First-principles data

Within r²SCAN+rVV10, Sr$_{2}$IrRhIn$_{4}$ (Amm2, #38) is found to have a formation energy of -0.55 eV/atom.
Within r2SCAN meta-GGA, WAs$_{2}$ (C2/m, #12) (uniaxially strained by +3% along [010], zero transverse strain) (remark: without LO-TO splitting) is found to have a highest zone-center phonon frequency of 279 cm-1.
Within r2SCAN meta-GGA, NaSrAs (F-43m) is found to have a mean electron effective mass of 0.20 m_e.
Within r2SCAN meta-GGA, CdMgSSe (R3m) (-1.5% biaxial strain in the (0001) plane) is found to have a static dielectric constant of 7.8.